Computed values

Interstitial H (charge +1) in low-density amorphous InGaZnO4 (5.24 g/cm³) was studied in DFT (r2SCAN) (remark: not checked against measurements; a learned potential made the glass; without the cell's charged background, about 0.2 eV higher per unit of positive charge; with the core hole its sign may differ; some sites aren't minima in HSE06; some sites include a lasting rearrangement of the glass), where its initial-state O 1s binding-energy shift (averaged over the O other than a hydroxyl's within 4 Å of the defect, relative to the same atoms without it, mean over 31 sites) equals 0.13 eV, its initial-state O 1s binding-energy shift (averaged over the O other than a hydroxyl's within 4 Å of the defect, relative to the same atoms without it, lowest of 31 sites) equals -0.05 eV and its initial-state O 1s binding-energy shift (averaged over the O other than a hydroxyl's within 4 Å of the defect, relative to the same atoms without it, highest of 31 sites) equals 0.23 eV.